DFT results

At the r²SCAN level, the recoil ejection of Hf from the surface of reconstructed bare monoclinic HfO₂(001) with O then replaced by S at 0.9 per nm² (out-of-plane outward kick to Hf, surface bonds 5 Hf-O and 1 Hf-S, 0.88 Å below the highest atom, 1.06 nm² cell, T 0 K) shows a ⟨d(Hf-O)⟩ to the surface before the kick of 2.10 Å, a length of the Hf-S bond anchoring it to the surface prior to recoil of 2.84 Å, a q_Bader of the kicked Hf (before the kick) of 2.56 e, a mean Bader charge ⟨q_O⟩ of its bonding partners before the recoil of -1.28 e and a mean Bader charge ⟨q_S⟩ of its bonding partners before the recoil of -1.22 e.